First-principles data

* ordered Mg0.5Zn0.5Se in Pmn21: r2SCAN+rVV10 electron density of states mass 0.17 m_e, effective density of conduction states at 300 K 1.8e+18 per cm³, distance to the next conduction band 0.86 eV, hole mass 0.87 m_e, hole density of states mass 1.9 m_e, effective density of valence states at 300 K 6.6e+19 per cm³